Calculated properties

crystal	system	theory	remark	result
gaseous AsCl2⁻	singlet, anion of: arsenic dichloride	ωB97M-V//ωB97X-D3(BJ)	a ground state's spin is unsure	singlet–triplet splitting ΔEST (triplet minus singlet, no ZPE) 0.15 eV
Co(iPr-amd)2 adsorbed on Si-terminated CoSi2(111) precovered with 5.4 Cl per nm²	1.49 nm² cell, iPr-amd: N,N'-diisopropylacetamidinate	optB88-vdW//rev-vdW-DF2	the same calculation in rev-vdW-DF2 missed its lab check on clean surfaces; includes a transfer of charge that depends on the cell, and is probably overstated; it binds differently on the clean surface	weakening of adsorption relative to the clean surface (positive if weaker) -0.01 eV